DFT results

When Au on Si's site next to B on Si's site in diamond cubic Si (Fd-3m) (in its lowest form at each charge) is calculated with hybrid DFT (HSE06), the formation energy relative to the unstrained crystal at -1.5% hydrostatic volume strain, charge +1, Fermi energy at the valence band edge is -137 meV, the formation energy relative to the unstrained crystal at +1.5% hydrostatic volume strain, charge +1, Fermi energy at the valence band edge is 129 meV, the E_form(ε = -1%) − E_form(ε = 0), uniaxial σ ∥ [110], q = +1, E_F = E_V, lowest-energy orientation is -21 meV and the E_form(ε = +1%) − E_form(ε = 0), uniaxial σ ∥ [110], q = +1, E_F = E_V, lowest-energy orientation is 34 meV.

We ran hybrid DFT (HSE06) on As on Si's site next to Sc on Si's site in 4H-SiC (P63mc) (in its lowest form at each charge) (remark: not checked against measurements) and found that its formation energy relative to the unstrained crystal at -1.5% hydrostatic volume strain, charge +1, Fermi energy at the valence band edge is 240 meV, its formation energy relative to the unstrained crystal at +1.5% hydrostatic volume strain, charge +1, Fermi energy at the valence band edge is -236 meV, its E_form(ε_biax = -2%) − E_form(ε_biax = 0), (001) plane, q = +1, E_F = E_V is 740 meV, its E_form(ε_biax = +2%) − E_form(ε_biax = 0), (001) plane, q = +1, E_F = E_V is -586 meV, its E_form(ε = -1%) − E_form(ε = 0), uniaxial σ ∥ [100], q = +1, E_F = E_V, lowest-energy orientation is 191 meV and its E_form(ε = +1%) − E_form(ε = 0), uniaxial σ ∥ [100], q = +1, E_F = E_V, lowest-energy orientation is -104 meV.

We ran hybrid DFT (HSE06) on Cd on Ga's site next to interstitial F in wurtzite GaN (P63mc) (in its lowest form at each charge) (remark: not checked against measurements) and found that its formation energy relative to the unstrained crystal at -1.5% hydrostatic volume strain, charge -1, Fermi energy at the valence band edge is 312 meV, its formation energy relative to the unstrained crystal at +1.5% hydrostatic volume strain, charge -1, Fermi energy at the valence band edge is -304 meV, its E_form(ε_biax = -2%) − E_form(ε_biax = 0), (001) plane, q = -1, E_F = E_V is 557 meV, its E_form(ε_biax = +2%) − E_form(ε_biax = 0), (001) plane, q = -1, E_F = E_V is -726 meV, its E_form(ε = -1%) − E_form(ε = 0), uniaxial σ ∥ [100], q = -1, E_F = E_V, lowest-energy orientation is 48 meV and its E_form(ε = +1%) − E_form(ε = 0), uniaxial σ ∥ [100], q = -1, E_F = E_V, lowest-energy orientation is -145 meV.

When the Al_Zr-Ti_Hf associate in HZO (HfZrO4) (#7) (alloy with ordered site occupancies, energetically preferred defect structure taken separately for each charge) is calculated with hybrid DFT (HSE06) (remark: the pair may not be bound; the supercell may bias an open shell's anisotropy; not checked against measurements), the formation energy relative to the unstrained crystal at -1.5% hydrostatic volume strain, charge -3, Fermi energy at the valence band edge is 54 meV, the formation energy relative to the unstrained crystal at +1.5% hydrostatic volume strain, charge -3, Fermi energy at the valence band edge is -61 meV, the E_form(ε_biax = -2%) − E_form(ε_biax = 0), (001) plane, q = -3, E_F = E_V is -84 meV, the E_form(ε_biax = +2%) − E_form(ε_biax = 0), (001) plane, q = -3, E_F = E_V is -101 meV, the formation energy change ΔE_form at the VBM for defect charge -3 (uniaxial stress ∥ [100], -1% strain) is -18 meV and the formation energy change ΔE_form at the VBM for defect charge -3 (uniaxial stress ∥ [100], +1% strain) is -9 meV.

When the Mg_Al-N_O associate in alpha-aluminum oxide (#167) (lowest-energy configuration for each charge state) is calculated with hybrid DFT (HSE06) (remark: the supercell may bias an open shell's anisotropy; not checked against measurements), the change in defect formation energy at -1.5% volumetric strain under hydrostatic deformation, charge state 0 is 176 meV, the change in defect formation energy at +1.5% volumetric strain under hydrostatic deformation, charge state 0 is -176 meV, the formation enthalpy change of the defect in charge state 0 with -2% equibiaxial strain in the (001) plane is 321 meV, the formation enthalpy change of the defect in charge state 0 with +2% equibiaxial strain in the (001) plane is -374 meV, the change in defect formation energy at -1% strain under uniaxial stress along [100] for charge state 0, most favorable orientation is 48 meV and the change in defect formation energy at +1% strain under uniaxial stress along [100] for charge state 0, most favorable orientation is -80 meV.

We ran hybrid DFT (HSE06) on the Zn_Ga-Zr_Ga associate in monoclinic gallium(III) oxide (lowest-energy configuration for each charge state) (remark: the supercell may bias an open shell's anisotropy; not checked against measurements) and found that its formation energy relative to the unstrained crystal at -1.5% hydrostatic volume strain, charge +1, Fermi energy at the valence band edge is 208 meV, its formation energy relative to the unstrained crystal at +1.5% hydrostatic volume strain, charge +1, Fermi energy at the valence band edge is -206 meV, its E_form(ε_biax = -2%) − E_form(ε_biax = 0), (001) plane, q = +1, E_F = E_V is 466 meV, its E_form(ε_biax = +2%) − E_form(ε_biax = 0), (001) plane, q = +1, E_F = E_V is -411 meV, its formation energy change ΔE_form at the VBM for defect charge +1 (uniaxial stress ∥ [100], -1% strain) is 76 meV and its formation energy change ΔE_form at the VBM for defect charge +1 (uniaxial stress ∥ [100], +1% strain) is -75 meV.

When the C_O-La_Hf associate in ferroelectric orthorhombic hafnia (lowest-energy configuration for each charge state) is calculated with hybrid DFT (HSE06) (remark: not checked against measurements), the formation energy relative to the unstrained crystal at -1.5% hydrostatic volume strain, charge +1, Fermi energy at the valence band edge is 351 meV, the formation energy relative to the unstrained crystal at +1.5% hydrostatic volume strain, charge +1, Fermi energy at the valence band edge is -357 meV, the E_form(ε_biax = -2%) − E_form(ε_biax = 0), (001) plane, q = +1, E_F = E_V is 847 meV, the E_form(ε_biax = +2%) − E_form(ε_biax = 0), (001) plane, q = +1, E_F = E_V is -849 meV, the formation energy change ΔE_form at the VBM for defect charge +1 (uniaxial stress ∥ [100], -1% strain) is 264 meV and the formation energy change ΔE_form at the VBM for defect charge +1 (uniaxial stress ∥ [100], +1% strain) is -267 meV.